Calculations on interstitial O near the interface of SiO2 on Si(001) subjected to 1.5% biaxial tensile strain (0.5 Å into the Si from interface 1, bonded to 2 Si at charge 0) with TASK (remark: one site in one model; shallow levels aren't counted; includes a wider rearrangement of the stack; the defect moves or rebonds away from this site) yield a stable charge across the gap of Si of 0.00 e.